Calculated properties

| formula | system | theory | remark | result |
|---|---|---|---|---|
| Cl impurity at the bcc W Σ5 (210)[001] symmetric tilt GB | 1.11 solute atoms per nm² | RPBE | the same calculation in r2SCAN missed its lab check | E_seg at the most stable site (reference: most stable site in bulk W, negative = bound) -2.92 eV |
| Cl diffusion along the coincidence interface of W(001) with TiN(001) | matched at 8:9 surface cells, rotated by 45°, TiN strained by -0.2% and -0.2% | RPBE | the same calculation in r2SCAN missed its lab check; an idealized interface | E_segr vs the solute in its ground-state site in bulk W (<0 = bound) -3.74 eV |